## TiAl (space group Pm3̄m), on the lattice of ScAl
DFT-PBEsol results
D(E) averaged from about 0.2 eV below to about 0.2 eV above EF: 1.470 states/eV per atom
mean magnitude of the group velocity on the Fermi surface: 2.413 10⁵ m/s

## Ag3Cu2NiSn2 (space group Amm2), -2.25% biaxial strain in the (010) plane, other dimensions held
DFT (LDA) results
D(E) averaged from about 0.2 eV below to about 0.2 eV above EF: 0.395 states/eV per atom

## TaVCN (space group R3m)
DFT-PBEsol results
D(E) averaged from about 0.2 eV below to about 0.2 eV above EF: 0.424 states/eV per atom
mean magnitude of the group velocity on the Fermi surface: 4.731 10⁵ m/s

## Pt₆ZnSi (space group P4/mmm)
DFT-PBE results
D(E) averaged from about 0.2 eV below to about 0.2 eV above EF: 0.650 states/eV per atom

## In₄SbBi₃ (space group Amm2), -1.6% uniaxial strain along [010]
DFT-PBEsol results
D(E) averaged from about 0.2 eV below to about 0.2 eV above EF: 0.274 states/eV per atom
strain energy: 0.574 meV atom⁻¹
tension-positive uniaxial stress: -0.347 GPa

## HfRu (space group Pm-3m), on the lattice of HfCo
DFT-PBE results
D(E) averaged from about 0.2 eV below to about 0.2 eV above EF: 0.223 states/eV per atom
mean magnitude of the group velocity on the Fermi surface: 8.370 10⁵ m/s
G_VRH: 124.2 GPa
modulus of elasticity (Hill average): 324.9 GPa
elastic stiffness constant C11: 485.0 GPa
elastic stiffness constant C12: 179.8 GPa

## HfZrTi₂Si₄ (space group Pm)
DFT-PBE results
D(E) averaged from about 0.2 eV below to about 0.2 eV above EF: 0.300 states/eV per atom

## TiTa₂Nb₂Ru₅ (space group P4/mmm), +1.5% biaxial strain in the (001) plane
DFT-r2SCAN results
D(E) averaged from about 0.2 eV below to about 0.2 eV above EF: 0.918 states/eV per atom
strain energy: 7.256 meV atom⁻¹
average in-plane normal stress (+ tensile, − compressive): 4.970 GPa

## Al₆SiGe (space group P6̄m2)
DFT-PBE results
remark: doubtful: the k-mesh, or the interpolation on it, may be too coarse
D(E) averaged from about 0.2 eV below to about 0.2 eV above EF: 0.459 states/eV per atom

## Nb₂C (space group P3̄m1)
DFT-PBEsol results
D(E) averaged from about 0.2 eV below to about 0.2 eV above EF: 0.479 states/eV per atom

## CrNbCSi (space group R3m), -1.6% biaxial strain in the (0001) plane
DFT-r2SCAN results
D(E) averaged from about 0.2 eV below to about 0.2 eV above EF: 0.412 states/eV per atom
mean magnitude of the group velocity on the Fermi surface: 4.632 10⁵ m/s
spin polarization ratio near the Fermi energy: -10.29 %
largest local magnetic moment (spin contribution): 2.045 μ_B

## Cs₄Sb₃Cl₃ (space group Cm)
DFT-PBEsol results
D(E) averaged from about 0.2 eV below to about 0.2 eV above EF: 1.062 states/eV per atom

## MoReTe₄ (space group P6̄m2), at 2 GPa
DFT (LDA) results
D(E) averaged from about 0.2 eV below to about 0.2 eV above EF: 0.668 states/eV per atom
largest local magnetic moment (spin contribution): 0.000 μ_B

## rock-salt CdTe (space group Fm3̄m)
DFT-r2SCAN results
D(E) averaged from about 0.2 eV below to about 0.2 eV above EF: 0.335 states/eV per atom
mean magnitude of the group velocity on the Fermi surface: 5.238 10⁵ m/s

## InScMn₂O₆ (space group P3̄m1), spins ferromagnetic
optB88-vdW results
D(E) averaged from about 0.2 eV below to about 0.2 eV above EF: 0.145 states/eV per atom
spin polarization ratio near the Fermi energy: -33.81 %
largest local magnetic moment (spin contribution): 3.367 μ_B

## NdGeSi (space group Imma), -3% biaxial strain in the (001) plane
DFT-PBE results
remark: doubtful
D(E) averaged from about 0.2 eV below to about 0.2 eV above EF: 1.248 states/eV per atom
spin polarization ratio near the Fermi energy: 65.64 %
strain energy: 5.899 meV atom⁻¹

## GaN (space group P6̄m2)
DFT-PBE results
D(E) averaged from about 0.2 eV below to about 0.2 eV above EF: 0.272 states/eV per atom
mean magnitude of the group velocity on the Fermi surface: 4.992 10⁵ m/s
relative energy vs. the wurtzite polymorph: 946.9 meV atom⁻¹

## PdAu (space group R3̄m), +0.5% biaxial strain in the (0001) plane
DFT-PBE results
D(E) averaged from about 0.2 eV below to about 0.2 eV above EF: 0.638 states/eV per atom
mean magnitude of the group velocity on the Fermi surface: 5.147 10⁵ m/s

## NbWS4, sheet, +2% uniaxial strain in its plane, at right angles to a shortest lattice vector, other dimensions held
DFT (LDA) results
D(E) averaged from about 0.2 eV below to about 0.2 eV above EF: 0.446 states/eV per atom

## Pt2Ni2SiGe3 (space group Pm), +3.6% uniaxial strain along [010], other dimensions held
DFT-PBE results
D(E) averaged from about 0.2 eV below to about 0.2 eV above EF: 0.358 states/eV per atom
strain energy: 10.81 meV atom⁻¹
tension-positive uniaxial stress: 6.270 GPa

## Pd₂SiGe (space group Pmc2₁)
DFT-PBEsol results
D(E) averaged from about 0.2 eV below to about 0.2 eV above EF: 0.282 states/eV per atom

## TaW₂ (space group I4/mmm)
DFT (LDA) results
D(E) averaged from about 0.2 eV below to about 0.2 eV above EF: 0.354 states/eV per atom
mean magnitude of the group velocity on the Fermi surface: 8.661 10⁵ m/s

## AlB2-type YB₂
DFT-PBEsol results
D(E) averaged from about 0.2 eV below to about 0.2 eV above EF: 0.326 states/eV per atom
mean magnitude of the group velocity on the Fermi surface: 6.068 10⁵ m/s

## Sr₂TaSnO₆ (space group P4/mmm)
DFT-PBE results
remark: doubtful
D(E) averaged from about 0.2 eV below to about 0.2 eV above EF: 0.230 states/eV per atom